Calculated properties

r2SCAN+D3(BJ)-ATM gives a neutral O-site vacancy (VO) in trigonal Hf$_6$O in P$\bar{3}$1m (simulation box of 28 atoms) an average DOS within approximately ±0.4 eV of the Fermi level of 0.615 states/eV per atom.
PBEsol predicts that Bi at the Al position in beta1-Cu3Al (6.25% Bi substitution) (remark: doubtful) has an average DOS within approximately ±0.4 eV of the Fermi level of 0.244 states/eV per atom.
r2SCAN gives tetragonal AgCu$_2$SnSe$_4$ in I$\bar{4}$2m an average DOS within approximately ±0.4 eV of the Fermi level of 0.526 states/eV per atom.
r2SCAN+rVV10 predicts that tetragonal VMo$_4$Si$_{10}$ in I4/mmm has an average DOS within approximately ±0.4 eV of the Fermi level of 0.197 states/eV per atom.
r2SCAN+rVV10 gives Al incorporated on the Ni sublattice (AlNi) in rhombohedral LaNiO$_3$ (substituted fraction x = 1/8) (remark: doubtful: the cells may be in different spin or electronic states, so their differences needn't come from the stated change) an average DOS within approximately ±0.4 eV of the Fermi level of 0.120 states/eV per atom.
PBEsol gives L10 TiIr an average DOS within approximately ±0.4 eV of the Fermi level of 0.925 states/eV per atom.
HSE06 predicts that Li incorporated on the Mg sublattice (LiMg) in orthorhombic BaMgAg in Pnma (substituted fraction x = 1/8) has an average DOS within approximately ±0.4 eV of the Fermi level of 0.595 states/eV per atom.
HSE06 predicts that Al incorporated on the Sb sublattice (AlSb) in tetragonal YGa$_2$Sb in P4/mmm (substituted fraction x = 1/8) has an average DOS within approximately ±0.4 eV of the Fermi level of 0.337 states/eV per atom.
AM05 gives cubic TiTaCr$_4$ in F$\bar{4}$3m an average DOS within approximately ±0.4 eV of the Fermi level of 0.801 states/eV per atom.
r2SCAN gives a neutral Rh-on-Mg antisite in MgFeRhPt in F-43m (32-atom cell) an average DOS within approximately ±0.4 eV of the Fermi level of 0.577 states/eV per atom, a spin polarization ratio near the Fermi energy of -47.60 %, a M$_{tot}$ per cell of 36 μB and a maximum local spin moment of 3.520 μB.
HSE06 predicts that Li incorporated on the Ti sublattice (LiTi) (12-fold site) in tetragonal Ti$_5$Se$_4$ in I4/m (x_Li = 4%) has an average DOS within approximately ±0.4 eV of the Fermi level of 0.495 states/eV per atom.
r2SCAN+D4 predicts that a neutral Ag vacancy (site 1 of 4) in Ag9In2Bi in P4/mmm (24-atom cell) has an average DOS within approximately ±0.4 eV of the Fermi level of 0.312 states/eV per atom.
r2SCAN gives vanadium incorporated on the Ti sublattice in L12 TiAl$_3$ (substituted fraction x = 1/8) an average DOS within approximately ±0.4 eV of the Fermi level of 0.542 states/eV per atom.
r2SCAN+D3(BJ) gives 1T-NbS2 in P-3m1 an average DOS within approximately ±0.4 eV of the Fermi level of 0.518 states/eV per atom.
r2SCAN+D3(BJ) predicts that Pt2BiSe3 in R-3m has an average DOS within approximately ±0.4 eV of the Fermi level of 0.428 states/eV per atom.
PBEsol gives rhombohedral HfNbV$_2$C$_4$ in R3m an average DOS within approximately ±0.4 eV of the Fermi level of 0.407 states/eV per atom.